adsorbed NH2NH on Mo(110) (cyclopentadienyl precoverage 1.7 nm⁻²), 1.75 nm² of surface per periodic cell by RPBE//rev-vdW-DF2 (remark: the same calculation in rev-vdW-DF2 missed its lab check on clean surfaces; the clean surface's cell may differ in width) → change in adsorption energy from the clean surface (positive if weaker) 0.36 eV
H2 adsorbed on Ru(0001) precovered with 2.5 (Cp) per nm², 1.59 nm² cell by RPBE//rev-vdW-DF2 (remark: the same calculation in rev-vdW-DF2 missed its lab check on clean surfaces; an adsorbed state may be short-lived; it may split as it lands; the clean surface's cell may differ in width) → change in adsorption energy from the clean surface (positive if weaker) 0.09 eV
atomic H adsorbed on Ru/Si-terminated CsCl-type RuSi(110) precovered with 1.2 dmbd per nm², 1.7 nm² cell, dmbd: 2,3-dimethylbutadiene by RPBE//rev-vdW-DF2 (remark: the same calculation in rev-vdW-DF2 missed its lab check on clean surfaces; the clean surface's cell may differ in width) → change in adsorption energy from the clean surface (positive if weaker) -0.15 eV
CoH(PF3)3 on Co/Si-terminated CoSi(100) with 15.4 preadsorbed Si atoms per nm², 1.56 nm² of surface per periodic cell by r2SCAN+rVV10//rev-vdW-DF2 (remark: the same calculation in rev-vdW-DF2 missed its lab check on clean surfaces; the energy of spin polarization is rev-vdW-DF2's; the layer is metastable; the slab's lower magnetic state isn't used) → change in adsorption energy from the clean surface (positive if weaker) 0.66 eV
H2 adsorbed on a (111) iridium surface already carrying 1.9 acetylacetonate groups per square nanometer, 1.61 nm² cell, acac: acetylacetonate by r2SCAN+rVV10//rev-vdW-DF2 (remark: the same calculation in rev-vdW-DF2 missed its lab check on clean surfaces; an adsorbed state may be short-lived; the clean surface's cell may differ in width) → change in adsorption energy from the clean surface (positive if weaker) -0.04 eV
Rh(C2H4)2(acac) adsorbed on Rh(211) precovered with 11.2 B per nm², 1.78 nm² cell, acac: acetylacetonate by RPBE//rev-vdW-DF2 (remark: the same calculation in rev-vdW-DF2 missed its lab check on clean surfaces; it binds differently on the clean surface) → change in adsorption energy from the clean surface (positive if weaker) 0.14 eV
atomic I adsorbed on Ni/Si-terminated NiSi(111) precovered with 1.9 (Cp) per nm², 1.54 nm² of surface per periodic cell by optB88-vdW//rev-vdW-DF2 (remark: the same calculation in rev-vdW-DF2 missed its lab check on clean surfaces; the clean surface's cell may differ in width) → change in adsorption energy from the clean surface (positive if weaker) -0.17 eV
Si3H8_ad on the Si termination of tetragonal MoSi2(112) already bearing O adatoms at an areal density of 12.1 nm⁻², 1.24 nm² of surface per periodic cell by RPBE//rev-vdW-DF2 (remark: the same calculation in rev-vdW-DF2 missed its lab check on clean surfaces; the surface itself rearranges; the layer has a lower arrangement that the search missed; may include a further rebuilding of the surface; it binds differently on the clean surface) → change in adsorption energy from the clean surface (positive if weaker) -0.02 eV
Al(CH3)3 coadsorbed with a pre-existing acetylacetonate adlayer (2.4 acac per nm²) on an Al/Ni-terminated NiAl(110) slab, 1.64 nm² cell, acac: acetylacetonate by r2SCAN+rVV10//rev-vdW-DF2 (remark: the same calculation in rev-vdW-DF2 missed its lab check on clean surfaces; the clean surface's cell may differ in width) → change in adsorption energy from the clean surface (positive if weaker) 0.31 eV
Cu(acac)2 adsorbed on Al-terminated θ-CuAl2(001) precovered with 2.7 CH3CH(CH2)CH3 per nm², 1.83 nm² cell, acac: acetylacetonate by RPBE//rev-vdW-DF2 (remark: the same calculation in rev-vdW-DF2 missed its lab check on clean surfaces; the surface itself rearranges; it may split as it lands; a bond is so stretched that an adsorbate may be little more than its pieces; the search may have missed a lower arrangement of the layer) → change in adsorption energy from the clean surface (positive if weaker) 2.13 eV
Co(EtCp) adsorbed on Si-terminated CoSi2(111) precovered with 16.1 Si per nm², 1.49 nm² of surface per periodic cell by optB88-vdW//rev-vdW-DF2 (remark: the same calculation in rev-vdW-DF2 missed its lab check on clean surfaces; the clean surface's cell may differ in width) → change in adsorption energy from the clean surface (positive if weaker) 0.31 eV
RuF3/Al-terminated RuAl(100) with an F precoverage of 11.2 nm⁻², 1.07 nm² of surface per periodic cell by rev-vdW-DF2 (remark: this method missed its lab check on clean surfaces; the surface itself rearranges; the layer rearranges into a higher form than its reference, and a lower one may exist; an adsorbed state may be short-lived) → change in adsorption energy from the clean surface (positive if weaker) 2.79 eV
HCl adsorbed on Al/Sc-terminated Al3Sc(111) precovered with 8.6 Cl per nm², 1.16 nm² cell by optB88-vdW//rev-vdW-DF2 (remark: the same calculation in rev-vdW-DF2 missed its lab check on clean surfaces; an adsorbed state may be short-lived; it binds differently on the clean surface) → change in adsorption energy from the clean surface (positive if weaker) 0.16 eV